HgSe (P3221), (10-10) surface, 12.4 Å film | PBEsol | calculated energy band gap: 1.27 eV; vs measured: bulk HgSe (F-43m): band gap = 0.0 eV (zero-gap material)